Compound & Symmetry & Functional & Result \\
\hline
Zn$_{2}$ScSbO$_{6}$ & R3 & the study of doping limits (r2SCAN, against HSE06's band edges) & n-type doping limit below the CBM 1.11 eV; E$_{F}$ − E$_{V}$ at the p-type doping limit 2.04 eV; minimum of the electron and hole doping limits 1.11 eV \\
ordered Ga$_{0.5}$Al$_{0.5}$Sb & I-42d & the study of doping limits (r2SCAN+rVV10, against HSE06's band edges) & n-type doping limit below the CBM 0.09 eV; E$_{F}$ − E$_{V}$ at the p-type doping limit -0.66 eV; larger of the n-type and p-type doping limits 0.09 eV \\
CaY$_{2}$S$_{4}$ & Pnma & the study of doping limits (r2SCAN, against HSE06's band edges) & n-type doping limit below the CBM -0.54 eV; E$_{F}$ − E$_{V}$ at the p-type doping limit 1.10 eV \\
LaSnSbO6 & P312 & the study of doping limits (r2SCAN, against HSE06's band edges) & n-type doping limit below the CBM 0.80 eV; E$_{F}$ − E$_{V}$ at the p-type doping limit 2.94 eV \\
Ag$_{2}$ZnSiO$_{4}$ & Pc & the study of doping limits (r2SCAN+rVV10, against HSE06's band edges) & n-type doping limit below the CBM 0.09 eV; E$_{F}$ − E$_{V}$ at the p-type doping limit 0.80 eV; minimum of the electron and hole doping limits 0.09 eV \\
Ba$_{2}$Ta$_{2}$O$_{7}$ & Cmcm & the study of doping limits (r2SCAN, against HSE06's band edges) & n-type doping limit below the CBM 0.14 eV; E$_{F}$ − E$_{V}$ at the p-type doping limit 2.07 eV \\
BaCu$_{2}$SnSe$_{4}$ (CBTSe) & Ama2 & the study of doping limits (r2SCAN, against HSE06's band edges) & n-type doping limit below the CBM 0.448 eV; E$_{F}$ − E$_{V}$ at the p-type doping limit 0.19 eV \\
ordered Sn$_{0.5}$Ge$_{0.5}$Te & Pm & the study of doping limits (r2SCAN+rVV10, against HSE06's band edges) & n-type doping limit below the CBM 0.572 eV; E$_{F}$ − E$_{V}$ at the p-type doping limit -0.74 eV \\
PbTi2SnO6 & Amm2 & the study of doping limits (r2SCAN, against HSE06's band edges) & n-type doping limit below the CBM 0.78 eV \\
Y$_{2}$O$_{2}$Se (yttrium oxyselenide) & P-3m1 & the study of doping limits (r2SCAN, against HSE06's band edges) & n-type doping limit below the CBM -0.65 eV; E$_{F}$ − E$_{V}$ at the p-type doping limit -0.51 eV; minimum of the electron and hole doping limits -0.65 eV \\
Tl2CdSnTe4 & I-42m & the study of doping limits (r2SCAN+rVV10, against HSE06's band edges) & n-type doping limit below the CBM 0.047 eV \\
Cu2ZnO4 & I41/amd & the study of doping limits (r2SCAN, against HSE06's band edges) & n-type doping limit below the CBM -0.31 eV; E$_{F}$ − E$_{V}$ at the p-type doping limit 0.38 eV \\
Na$_{2}$CN$_{2}$ (disodium cyanamide) & C2/m & the study of doping limits (r2SCAN, against HSE06's band edges) & n-type doping limit below the CBM 0.422 eV; E$_{F}$ − E$_{V}$ at the p-type doping limit 1.23 eV \\
ordered Mg$_{0.5}$Zn$_{0.5}$S & P-4m2 & the study of doping limits (r2SCAN+rVV10, against HSE06's band edges) & n-type doping limit below the CBM 0.11 eV; E$_{F}$ − E$_{V}$ at the p-type doping limit 0.16 eV \\
BiTiO$_{3}$Br & C2/m & the study of doping limits (r2SCAN+rVV10, against HSE06's band edges) & n-type doping limit below the CBM 0.48 eV; E$_{F}$ − E$_{V}$ at the p-type doping limit 0.80 eV \\
Cu2HgSiSeS3 & Cm & the study of doping limits (r2SCAN, against HSE06's band edges) & n-type doping limit below the CBM 0.63 eV; E$_{F}$ − E$_{V}$ at the p-type doping limit 0.06 eV \\